PBEsol run on Pd₃AuBi₂Sb₆(0001) slab (R-3), 3.7 Å thick finished: surface energy = 0.51 J/m2